With PBEsol, we obtain for SnGeO4 (Pmmm) (+1.5% [100] uniaxial strain) an energy relative to the unstrained cell of 2.373 meV/atom and a uniaxial stress, positive in tension of 4.619 GPa.
With MACE-MPA-0 (machine-learned potential), we obtain for B3N2P (Imm2) (+3.6% biaxial strain in the (100) plane, other dimensions held) an energy relative to the unstrained cell of 42.86 meV/atom and a mean in-plane stress, positive in tension of 23.34 GPa.